Calculated properties

α-quartz SiO2 in P3221, C on Si's site next to N on O's site, charge 0, spin 1/2, about C1 symmetry, nucleus: O with 2 Si at 1.61 Å, 2.74 Å from the atom with the most spin / DD-PBE0 on HSE06 geometries / isotropic ¹⁷O hyperfine coupling a -4.44 MHz / axial ¹⁷O hyperfine coupling b (A∥ = a + 2b) -4.52 MHz / quadrupole coupling eQVzz/h of ¹⁷O -5.58 MHz / net spin on the atom (in its Voronoi cell) 0.023 electrons